Computed values

DFT-r2SCAN predicts that a near-interface Si vacancy bearing 4 H atoms in the Si3N4/Si(001) stack (3.8 Å deep in Si, measured from interface 1) (remark: one site in one model; the defect moves or rebonds away from this site; includes a wider rearrangement of the stack; not checked against measurements) has a binding energy (positive if bound) relative to 4 separate atoms of interstitial H 8.5 Å into the Si (Fermi level at the CBM of Si) of 8.13 eV. DFT-PBEsol predicts that Sn4/Rh(111) (most stable isomer not lying flat on the surface) has a shortest intracluster Sn–Sn distance of 2.93 Å, a minimum distance to surface Rh atoms of 2.52 Å, a Bader net charge on the supported cluster (positive = electron-deficient) of 1.32 e, a net Hirshfeld spin moment of the cluster of 0.0 μB and a cluster adhesion energy referenced to the unrelaxed gas-phase cluster in its supported shape (positive means bound) of 9.90 eV.